First-principles data

Calculations on Nd4NiSi3O13 in P63 (temperature: 300) with DFT (r2SCAN) yield a share of the heat-carrying phonons' scattering that is by four-phonon collisions at 300 K by the Boltzmann equation in r2SCAN of 16.0 % and a free path beyond which half of the heat is carried at 300 K by the Boltzmann equation in r2SCAN of 5.6 nm.
With r²SCAN+rVV10, we obtain for Ag$_{2}$GaNbO$_{2}$(AsO$_{4}$)$_{2}$ in Pna2$_{1}$ (temperature: 300) a share of the heat-carrying phonons' scattering that is by four-phonon collisions at 300 K by the Boltzmann equation in r2SCAN of 20.1 % and a free path beyond which half of the heat is carried at 300 K by the Boltzmann equation in r2SCAN of 0.9 nm.
With r²SCAN+rVV10, we obtain for CuPd$_{3}$O$_{4}$ in Pmna (temperature: 300) a share of the heat-carrying phonons' scattering that is by four-phonon collisions at 300 K by the Boltzmann equation in r2SCAN of 9.5 % and a free path beyond which half of the heat is carried at 300 K by the Boltzmann equation in r2SCAN of 163.7 nm.
With DFT (r2SCAN), we obtain for AgCu2Cd2V3O12 in I41/a (temperature: 300) a share of the heat-carrying phonons' scattering that is by four-phonon collisions at 300 K by the Boltzmann equation in r2SCAN of 13.7 % and a free path beyond which half of the heat is carried at 300 K by the Boltzmann equation in r2SCAN of 4.0 nm.
Calculations on Os2TaAl in Fm-3m (temperature: 300) with DFT (r2SCAN) yield a share of the heat-carrying phonons' scattering that is by four-phonon collisions at 300 K by the Boltzmann equation in r2SCAN of 5.1 % and a free path beyond which half of the heat is carried at 300 K by the Boltzmann equation in r2SCAN of 117.3 nm.
With DFT (r2SCAN), we obtain for delafossite copper scandium oxide in R$\bar{3}$m (temperature: 300) a share of the heat-carrying phonons' scattering that is by four-phonon collisions at 300 K by the Boltzmann equation in r2SCAN of 17.4 %, a free path beyond which half of the heat is carried at 300 K by the Boltzmann equation in r2SCAN of 76.2 nm and a rise in the lattice thermal conductivity in r2SCAN at 300 K with one isotope of each element of 2.1 %.
Calculations on Be$_{2}$Ge$_{3}$O$_{8}$ in Pmn2$_{1}$ (temperature: 300) with DFT (r2SCAN) yield a share of the heat-carrying phonons' scattering that is by four-phonon collisions at 300 K by the Boltzmann equation in r2SCAN of 2.0 % and a free path beyond which half of the heat is carried at 300 K by the Boltzmann equation in r2SCAN of 75.2 nm.
With DFT (r2SCAN), we obtain for Ag$_{2}$AuSn$_{5}$P$_{6}$ in I$\bar{4}$2m (temperature: 300) a share of the heat-carrying phonons' scattering that is by four-phonon collisions at 300 K by the Boltzmann equation in r2SCAN of 34.2 % and a free path beyond which half of the heat is carried at 300 K by the Boltzmann equation in r2SCAN of 16.5 nm.
Calculations on CrBS$_{3}$ in R$\bar{3}$c (temperature: 300) with r²SCAN+rVV10 yield a share of the heat-carrying phonons' scattering that is by four-phonon collisions at 300 K by the Boltzmann equation in r2SCAN of 7.3 % and a free path beyond which half of the heat is carried at 300 K by the Boltzmann equation in r2SCAN of 41.5 nm.
With DFT (r2SCAN), we obtain for B$_{6}$TeO$_{12}$ in P6 (temperature: 300) a share of the heat-carrying phonons' scattering that is by four-phonon collisions at 300 K by the Boltzmann equation in r2SCAN of 3.9 % and a free path beyond which half of the heat is carried at 300 K by the Boltzmann equation in r2SCAN of 173.9 nm.
With DFT (r2SCAN), we obtain for Cu$_{5}$MgGe$_{2}$O$_{8}$ in C2/m (temperature: 300) a share of the heat-carrying phonons' scattering that is by four-phonon collisions at 300 K by the Boltzmann equation in r2SCAN of 10.0 % and a free path beyond which half of the heat is carried at 300 K by the Boltzmann equation in r2SCAN of 87.5 nm.
With r²SCAN+rVV10, we obtain for CuCdPt2O6 in Cmmm (temperature: 300) a share of the heat-carrying phonons' scattering that is by four-phonon collisions at 300 K by the Boltzmann equation in r2SCAN of 6.5 % and a free path beyond which half of the heat is carried at 300 K by the Boltzmann equation in r2SCAN of 133.3 nm.
With DFT (r2SCAN), we obtain for K4Pt3S5 in P63/mcm (temperature: 300) a share of the heat-carrying phonons' scattering that is by four-phonon collisions at 300 K by the Boltzmann equation in r2SCAN of 11.9 % and a free path beyond which half of the heat is carried at 300 K by the Boltzmann equation in r2SCAN of 21.1 nm.
Calculations on ZrTiRu$_{4}$Sn$_{2}$ in P4/mmm (temperature: 300) with r²SCAN+rVV10 yield a share of the heat-carrying phonons' scattering that is by four-phonon collisions at 300 K by the Boltzmann equation in r2SCAN of 5.3 %, a free path beyond which half of the heat is carried at 300 K by the Boltzmann equation in r2SCAN of 38.9 nm and a rise in the lattice thermal conductivity in r2SCAN with dispersion forces at 300 K with one isotope of each element of 22.1 %.
With DFT (r2SCAN), we obtain for EuTa$_{2}$WS$_{6}$ in Amm2 (temperature: 300) a share of the heat-carrying phonons' scattering that is by four-phonon collisions at 300 K by the Boltzmann equation in r2SCAN of 6.8 % and a free path beyond which half of the heat is carried at 300 K by the Boltzmann equation in r2SCAN of 59.4 nm.
With r²SCAN+rVV10, we obtain for niobium(IV) fluoride in I4/mmm (temperature: 300) a share of the heat-carrying phonons' scattering that is by four-phonon collisions at 300 K by the Boltzmann equation in r2SCAN of 30.9 % and a free path beyond which half of the heat is carried at 300 K by the Boltzmann equation in r2SCAN of 4.4 nm.